Calculated properties

Within TASK, the C-for-Si substitution in the near-interface region of SiO₂ on polar-oriented 4H-SiC (1.3 Å into amorphous SiO₂ from interface 2 (C face, (000-1), of 4H-SiC), site bonded to 4 O) (remark: one site in one model; a metastable level in HSE06; involves a charge that breaks a bond of the interface's own; the same calculation in HSE06 missed its lab check) is found to have a transition level above valence band of 4H-SiC (0/-1) of 1.54 eV.